DFT results

Formula	Symmetry	Case	Functional	Result
monoclinic silver tellurite (Ag2TeO3)	P21/c, No. 14	(001) surface plane, d_slab = 10.8 Å	DFT (r2SCAN)	mean nearest-neighbour distance 2.023 Å; film thickness measured between the outermost atomic centers 9.421 Å; shortest interatomic contact 1.864 Å
intermetallic Ir4Rh4Ni	-	film, in (110) orientation,, thickness ≈ 11 Å, indices referred to the ordered cell, Pt substituted for the outermost Ir	DFT (PBEsol)	mean nearest-neighbour distance 2.612 Å; thickness between the outermost atoms 9.288 Å; distance from a substituent to the closest unsubstituted atom of the slab 2.616 Å
Ca3Pt2In3	P-62m	(10-10) surface, 19.1 Å film	DFT (r2SCAN)	mean nearest-neighbour distance 2.845 Å; film thickness measured between the outermost atomic centers 18.08 Å; shortest interatomic contact 2.698 Å
L10 VRh(101)	-	d_slab = 4.3 Å	DFT (r2SCAN)	mean nearest-neighbour distance 2.481 Å; film thickness measured between the outermost atomic centers 2.553 Å; shortest interatomic contact 2.481 Å
NaTlO2	I41/amd	(101) surface, 12.8 Å film	hybrid DFT (HSE06)	mean nearest-neighbour distance 2.159 Å; film thickness measured between the outermost atomic centers 11.67 Å; shortest interatomic contact 2.035 Å
hexagonal YZrB4 (yttrium zirconium boride)	P6/mmm, No. 191	(11-20) surface plane, d_slab = 6.4 Å	DFT (r2SCAN)	mean nearest-neighbour distance 2.012 Å; film thickness measured between the outermost atomic centers 5.395 Å; shortest interatomic contact 1.690 Å
LaYO2 (lanthanum yttrium oxide)	-	film, in (11-20) orientation,, thickness ≈ 13 Å, indices referred to the ordered cell, Lu substituted for the outermost La	DFT (PBEsol)	mean nearest-neighbour distance 2.190 Å; thickness between the outermost atoms 11.27 Å; distance from a substituent to the closest unsubstituted atom of the slab 2.079 Å
intermetallic RhAu4	-	film, in (101) orientation,, ~10 Å thick ({531} of the parent cubic lattice), outermost Au replaced by Cu	DFT (PBEsol)	mean nearest-neighbour distance 2.640 Å; thickness between the outermost atoms 8.751 Å; distance from a substituent to the closest unsubstituted atom of the slab 2.518 Å